DFT results

Q: What does HSE06+D3(BJ) give for S8Sn2TiV [P-3m1]?
A: The largest local magnetic moment (spin contribution) is 1.188 Bohr magnetons.

Q: What does vdW-DF give for BiTaTi2Zr4 [Amm2]?
A: The computed bandgap energy is 0.00 eV.

Q: What does PET-MAD-S 1.6 (machine-learned potential) give for TiNb2Mo3 [Cmmm]?
A: The E_form is -0.09 eV atom⁻¹.

Q: What does PET-OMat-S (machine-learned potential) give for Ag2CdSiTe4 [Ama2]?
A: The bulk modulus B is 33 GPa.

Task: estimate the TASK result for Bi3CsSn4 [P4/mmm] (remark: doubtful).
Answer: density of states N(E) averaged over approximately EF ± 0.2 eV 0.384 states/eV per atom

Task: estimate the HSE06 result for LuAlB2O6 [R-3].
Answer: lattice parameter a 4.677 Å, c lattice constant 15.11 Å, mass density 5.561 g/cm^3, average nearest-neighbour interatomic distance 1.517 Å, shortest B–X distance (X in the first shell) 1.375 Å and longest B–neighbour distance in the first coordination sphere 1.375 Å

Q: What does PBEsol give for GaNi9Sc2 [P4/mmm]?
A: The density of states N(E) averaged over approximately EF ± 0.4 eV is 0.980 states/eV per atom, the spin polarization P close to the Fermi level is -20.14 %, the largest local magnetic moment (spin contribution) is 0.291 Bohr magnetons, the G_VRH is 76.69 GPa, the aggregate Young's modulus Y (VRH) is 201.2 GPa and the C11 is 245.6 GPa.

Task: estimate the LDA result for Al3Ni2U [P6/mmm] (remark: not the ground state).
Answer: E_form -0.36 eV atom⁻¹

Q: What does HSE06 give for Ir2PtCu [P4/mmm] (remark: without LO-TO splitting)?
A: The top zone-centre optical mode is 238 1/cm.

Task: estimate the MACE-MPA-0 (machine-learned potential) result for BaN2Zr [R-3m] (biaxially strained by +1.6% in the (10-10) plane).
Answer: volume 16.5 Å^3/atom

Q: What does MS2 give for L10 MnPt (remark: doubtful: the run may have ended in a false, metastable or unconverged electronic or spin state)?
A: The E_form is -0.58 eV atom⁻¹.

Task: estimate the GFN1-xTB (tight binding) result for BGa3InP5 [R3m] (biaxially strained by -2.25% in the (11-20) plane).
Answer: strain energy 9.936 meV atom⁻¹ and mean in-plane stress σ∥ (positive = tensile) -3.457 GPa

Task: estimate the SOGGA result for CrCs2H6Li [P-3m1] (ferromagnetic (10-11) planes stacked antiferromagnetically).
Answer: magnetic moment per atom 0.00 Bohr magnetons per atom

Task: estimate the r2SCAN result for Hf5Pd [Cmmm] (uniaxial strain ε = +0.5% along [100]).
Answer: lattice parameter a 4.928 Å, b-axis length 15.15 Å, c lattice constant 3.322 Å, mass density 13.38 g/cm^3, average nearest-neighbour interatomic distance 2.892 Å and shortest Pd–X distance (X in the first shell) 2.784 Å

Q: What does PET-OMat-S (machine-learned potential) give for CoGaRhTi [I-4m2]?
A: The E_form is -0.66 eV atom⁻¹.

Task: estimate the r2SCAN result for CoNiZr2 [Amm2].
Answer: volume 16.3 Å^3/atom